Computed values

Pb₄SSe₂Te (R3m, #160), Sb substitutional on Pb (next to 3 Se and 3 Te), 1/16 substitution; HSE (remark: doubtful: it includes the strain energy of another functional's geometry); ΔE_sub 1.60 eV
SrMg₂Zn₂Ge₂ (R3̄m, #166), Sb substitutional on Ge, 1/8 substitution; PET-OMat-S (machine-learned potential); ΔE_sub -0.08 eV
MgLaNO (Pca21), Sb substituting for Mg, 1 in 8; HSE; ΔE_sub 5.11 eV
ZrRhAl₂ (P4/mmm, #123), Sn substitutional on Al, 1/16 substitution; r²SCAN; ΔE_sub 0.91 eV
CaHf₃Pd₁₂ (P4/mmm, #123), Zr substitutional on Hf (site 1 of 2), 1/6 substitution; r²SCAN; ΔE_sub 0.14 eV
In₃Cu₂Co₂Sb₃ (P3m1, #156), Ga substitutional on Co (next to 1 Cu, 1 In and 6 Sb), 1/6 substitution; vdW-DF-cx (remark: doubtful: it includes the strain energy of another functional's geometry); ΔE_sub 0.45 eV
ZrPt3Al2 (P63/mmc), Si substituting for Al, 1 in 12; optPBE-vdW; ΔE_sub 1.07 eV
alpha-Ta₂C (P3̄m1, #164), Gd substitutional on Ta, 1/18 substitution; SevenNet-0 (machine-learned potential); ΔE_sub 1.12 eV
Pt₃Al (I4/mcm, #140), Au substitutional on Pt (site 1 of 2), 1/24 substitution; PET-OMat-S (machine-learned potential); ΔE_sub 0.55 eV
Sc₂Pd₂Ag (P4/mbm, #127), Ni substitutional on Pd, 1/12 substitution; PET-OMat-S (machine-learned potential); ΔE_sub 0.69 eV
AlB2-type MgB2 (P6/mmm), P substituting for B, 1 in 48; HSE (remark: doubtful: it includes the strain energy of another functional's geometry); ΔE_sub -0.69 eV
Zr₂TiSe₃Te₃ (Cm, #8), Br substitutional on Se (next to 3 Zr), 1/9 substitution; r2SCAN+D3(BJ); ΔE_sub -0.24 eV
CdSiP₂ chalcopyrite, Au substitutional on Cd, 1/10 substitution; GGA-PBEsol; ΔE_sub 0.76 eV
MoIr₃ (P6₃/mmc, #194), Pd substitutional on Ir, 1/18 substitution; r²SCAN; ΔE_sub 0.80 eV
TaNb5Mo6 (C2/m), Hf substituting for Nb (site 3 of 3), 1 in 10; vdW-DF-C09 (remark: doubtful: it includes the strain energy of another functional's geometry); ΔE_sub 0.26 eV
Mg₆ZnIn₂ (P6̄2m, #189), Cd substitutional on Mg (12-fold site), 1/18 substitution; r2SCAN+SOC (remark: doubtful: it includes the strain energy of another functional's geometry); ΔE_sub 0.14 eV
NbWMoS₆ (P3m1, #156), vanadium substitutional on Nb, 1/4 substitution; rVV10; ΔE_sub 0.43 eV
Pb3SnS4 (Amm2), Br substituting for S (next to 3 Pb and 2 Sn), 1 in 12; r2SCAN+rVV10; ΔE_sub 0.17 eV
BaSrMg₂Si₂ (P4mm, #99), Sb substitutional on Si (site 2 of 2), 1/16 substitution; MACE-MPA-0 (machine-learned potential); ΔE_sub -1.16 eV
PdSe₆Br₂ (P1̄, #2), S substitutional on Br, 1/6 substitution; MACE-MPA-0+D3(BJ) (machine-learned potential); ΔE_sub 1.22 eV
AlB2-type ZrB2 (P6/mmm), Mg substituting for Zr, 1 in 8; AM05 (remark: doubtful: it includes the strain energy of another functional's geometry); ΔE_sub 3.40 eV
HgZnS₂ (I4̄2d, #122), Li substitutional on Zn, 1/8 substitution; HSE (remark: doubtful: it includes the strain energy of another functional's geometry); ΔE_sub 0.94 eV
K₃InP₂ (C2/c, #15), S substitutional on P, 1/8 substitution; vdW-DF-C09 (remark: doubtful: it includes the strain energy of another functional's geometry); ΔE_sub -1.16 eV
YRuAl11 (C2/m), Sc substituting for Y, 1 in 4; GGA-PBEsol; ΔE_sub 0.77 eV